First-principles data

Q: What does r2SCAN+rVV10 give for tetragonal (P42/nmc) Hf0.5Zr0.5O2 with Y on 6.25% of the cation sites and compensating vacancies on 1.56% of the O sites (clamped to the polar phase's (001) plane at -2% biaxial strain, in its own lowest orientation, one quasi-random Hf15Zr15Y2O63 cell) (remark: this method missed its lab check)?
A: The mean strain-clamped static permittivity, electronic plus ionic is 36.1, the strain-clamped static relative permittivity normal to the film, fourfold axis perpendicular to the film normal is 44.6, the minimum principal static dielectric constant (clamped, constant strain) is 20.7, the median principal value of the static relative permittivity tensor, constant strain is 41.5 and the greatest principal value of the static relative permittivity tensor at zero strain change is 46.0.